DFT results

- amorphous SiO2 with 4.1 OH per nm², C atom (in a molecule with no bond to the surface; bonded to 3 H and C) of intact adsorbed HNEtMe, coverage 0.69 per nm²: HSE06 ΔSCF on r2SCAN+rVV10 geometries (remark: not checked against measurements; one small patch, and a learned potential made the glass; the surface is metastable, as it has a lower form; at best metastable, as a reacted form is lower) core-level C 1s binding-energy shift (relative to C bonded to 3 H and C in gaseous HNEtMe) -0.45 eV
- HZO in Pc, No. 7, S substitutional on O (S_O), on the O site with 2 Hf + 1 Zr neighbours at a mean 2.11 Å, net spin 1 μB at charge +1 and 0 μB at charge 0: DFT (r2SCAN) (remark: one charge is never the lowest (negative U); such energies were too low in their lab check) vertical PL energy, conduction band electron captured by the defect at q = +1 2.69 eV, vertical excitation energy from the defect level to the CBM, initial charge state 0 4.37 eV
- aqueous acid attack by H₃O⁺ on cluster-modeled AlP (AlCl₂(H₂O)-PH₂) with hydrolytic Al-P bond rupture, 3 further explicit waters, etchant at 1 mol/L, hydrolysis: LC-ωPBE-D3(BJ)/SMD//B3LYP-D4 (remark: this method missed its lab check; the vibrations don't confirm a saddle; includes the metal's uptake of water; the metal may hold too few waters) G(TS2) − G(separated reactants) for the Al–P bond-breaking step at 25 °C -63.7 kJ mol⁻¹
- individual platinum atom adsorbed on the (110) surface of tungsten under an equibiaxial compressive strain of 1.5%: r2SCAN+rVV10 (remark: not checked against measurements) surface migration energy by the hopping mechanism, easiest direction 0.677 eV